Calculated properties

Q: What does PBEsol ΔSCF on r2SCAN+rVV10 geometries give for an N atom (bonded to 2 C and Sn; N-C 1.44 to 1.46 Å, N-Sn 2.06 Å; one of 2 alike) of intact adsorbed Sn(NMe2)4 on bare Si(100) in the p(2×2) buckled-dimer reconstruction (surface concentration Γ = 0.85 nm⁻²) (remark: not checked against measurements; at best metastable, as a reacted form is lower)?
A: The ΔEB(N 1s) vs. gas-phase Sn[N(CH3)2]4 (N bonded to 2 C and Sn) is -0.39 eV.

Q: What does HSE06 ΔSCF give for an N atom (bonded to 1 N at 1.61 Å and 2 Si at 1.69 to 1.78 Å; 0.0 Å from the defect's centre; 3.5 Å into the amorphous Si3N4 from the interface at the metal face (0001) of Al0.25Ga0.75N) at an N dangling bond (backed by two Si) (charge +1; 3.5 Å into the amorphous Si3N4 from the interface at the metal face (0001) of Al0.25Ga0.75N) in a stack of polar-oriented Al0.25Ga0.75N with Si3N4 overlayers (remark: atoms' shifts narrowly missed their lab check; one small model of the interface)?
A: The N 1s chemical shift relative to the same atom in the absence of the defect is 1.33 eV.

Task: estimate the r2SCAN ΔSCF on r2SCAN+rVV10 geometries result for an N atom (bonded to 2 H and C, and to Hf of the surface; donating an H bond to O) of intact adsorbed BuNH2 on OH-terminated m-HfO2(-111) (terminal OH: 2.3 nm⁻², bridging OH: 2.3 nm⁻²) (surface concentration Γ = 0.76 nm⁻²) (remark: not checked against measurements).
Answer: core-level N 1s binding-energy shift (relative to N bonded to 2 H and C in gaseous BuNH2) -0.20 eV, initial-state part of the N 1s shift (relative to N bonded to 2 H and C in gaseous BuNH2) 1.49 eV and final-state (screening) part of the N 1s shift (relative to N bonded to 2 H and C in gaseous BuNH2) -1.69 eV

Task: estimate the RPBE ΔSCF on r2SCAN+rVV10 geometries result for an N atom (bonded to N and O, and to 2 Mo of the surface) of intact adsorbed N2O on bare Mo(110) (coverage 0.89 per nm²) (remark: not checked against measurements; at best metastable, as a reacted form is lower).
Answer: core-level N 1s binding-energy shift (relative to N bonded to N and O in gaseous N2O, after adding the adsorbate-free surface's work function) -7.88 eV